DFT results

Cu2HfSn (P63/mmc, no. 194) / r2SCAN / ε_1 at 633 nm 14 / absorptive part ε_2 of the complex permittivity for 633 nm light 24
FeRh5Zn4 (P4/mmm, no. 123) / r2SCAN / ε_1 at 633 nm -0.09 / absorptive part ε_2 of the complex permittivity for 633 nm light 19
BaRh2B2 (I4/mmm, no. 139) / r2SCAN / ε_1 at 633 nm 5.1 / absorptive part ε_2 of the complex permittivity for 633 nm light 10
YTi2Ge2 (I4/mmm) / r2SCAN / ε_1 at 633 nm 8.0 / absorptive part ε_2 of the complex permittivity for 633 nm light 19
Ca2Pd2Zn (C2/c) / r2SCAN / ε_1 at 633 nm -7.1 / absorptive part ε_2 of the complex permittivity for 633 nm light 13
Sc2RhIrGa4 (Amm2, no. 38) / r2SCAN / ε_1 at 633 nm -3.8 / absorptive part ε_2 of the complex permittivity for 633 nm light 16
Ag2Zn8Al3 (P2/m, no. 10) / r2SCAN / ε_1 at 633 nm -22 / absorptive part ε_2 of the complex permittivity for 633 nm light 26
Sr2IrPtZn6 (Fm-3m, no. 225) / r2SCAN / ε_1 at 633 nm 7.8 / absorptive part ε_2 of the complex permittivity for 633 nm light 6.9
BaAg2Al2 (P4/nmm, no. 129) / r2SCAN / ε_1 at 633 nm -11 / absorptive part ε_2 of the complex permittivity for 633 nm light 12
Sc5RuAu4 (P4/mmm, no. 123) / r2SCAN / ε_1 at 633 nm -1.4 / absorptive part ε_2 of the complex permittivity for 633 nm light 8.9
Ba3Pd4In2 (C2/m, no. 12) / r2SCAN / ε_1 at 633 nm -2.0 / absorptive part ε_2 of the complex permittivity for 633 nm light 12
Zr2IrIn (P4/mmm, no. 123) / r2SCAN / ε_1 at 633 nm 3.3 / absorptive part ε_2 of the complex permittivity for 633 nm light 21
LuFeC2 (Amm2) / r2SCAN / ε_1 at 633 nm 6.5 / absorptive part ε_2 of the complex permittivity for 633 nm light 14
CaPd3Si2 (Imma, no. 74) / r2SCAN / ε_1 at 633 nm 2.2 / absorptive part ε_2 of the complex permittivity for 633 nm light 10
Cu2GeSiTe4 (Fmm2, no. 42) / r²SCAN+rVV10 / ε_1 at 633 nm 10 / absorptive part ε_2 of the complex permittivity for 633 nm light 7.1
Cu2S (P21, no. 4) / r2SCAN / ε_1 at 633 nm 9.7 / absorptive part ε_2 of the complex permittivity for 633 nm light 7.0
Hg2SnSiAs4 (I-4, no. 82) / r²SCAN+rVV10 / ε_1 at 633 nm 10 / absorptive part ε_2 of the complex permittivity for 633 nm light 16
Ta2WRu (Fm-3m, no. 225) / r2SCAN / ε_1 at 633 nm 15 / absorptive part ε_2 of the complex permittivity for 633 nm light 56
CaIn2Ga2 (I4/mmm) / r2SCAN / ε_1 at 633 nm -1.7 / absorptive part ε_2 of the complex permittivity for 633 nm light 36
CaPtAl5 (P4/mmm) / r2SCAN / ε_1 at 633 nm -4.4 / absorptive part ε_2 of the complex permittivity for 633 nm light 28
CaMg15In4 (P4/mmm) / r2SCAN / ε_1 at 633 nm -28 / absorptive part ε_2 of the complex permittivity for 633 nm light 17
Ca2SnBiN (P4/mmm, no. 123) / r2SCAN / ε_1 at 633 nm -1.8 / absorptive part ε_2 of the complex permittivity for 633 nm light 16
Hf4GeP (P4/mcc, no. 124) / r2SCAN / ε_1 at 633 nm 4.0 / absorptive part ε_2 of the complex permittivity for 633 nm light 22
Sn3Bi2Sb6 (R-3m, no. 166) / r²SCAN+rVV10 / ε_1 at 633 nm -36 / absorptive part ε_2 of the complex permittivity for 633 nm light 32
Y3MgPd8 (R3m, no. 160) / r2SCAN / ε_1 at 633 nm -0.67 / absorptive part ε_2 of the complex permittivity for 633 nm light 23
Hg3Tl4S2 (C2/m, no. 12) / r²SCAN+rVV10 / ε_1 at 633 nm 15 / absorptive part ε_2 of the complex permittivity for 633 nm light 16
Sr5Pt2Zn5 (C2/m) / r2SCAN / ε_1 at 633 nm -7.6 / absorptive part ε_2 of the complex permittivity for 633 nm light 9.4
MoPd12Zn3 (P4/mmm, no. 123) / r2SCAN / ε_1 at 633 nm -11 / absorptive part ε_2 of the complex permittivity for 633 nm light 21
Zn3Al (C2/m, no. 12) / r2SCAN / ε_1 at 633 nm -29 / absorptive part ε_2 of the complex permittivity for 633 nm light 9.0
La3Ru2Sn7 (Cmmm, no. 65) / r2SCAN / ε_1 at 633 nm 3.7 / absorptive part ε_2 of the complex permittivity for 633 nm light 18
Sc2PS (R-3m, no. 166) / r2SCAN / ε_1 at 633 nm 4.6 / absorptive part ε_2 of the complex permittivity for 633 nm light 3.7
Sc3Pd4Zn (R-3m, no. 166) / r2SCAN / ε_1 at 633 nm -4.0 / absorptive part ε_2 of the complex permittivity for 633 nm light 5.8